Simulation summary

Calculations on ScAgCr2O8 [I-4m2, No. 119] with MACE-MPA-0 (machine-learned potential) yield a Voigt–Reuss–Hill shear modulus of 15.76 GPa, an aggregate Young's modulus Y (VRH) of 44.61 GPa, a C11 of 110.5 GPa, a C12 of 52.50 GPa, a C13 of 78.94 GPa and a C33 of 208.1 GPa.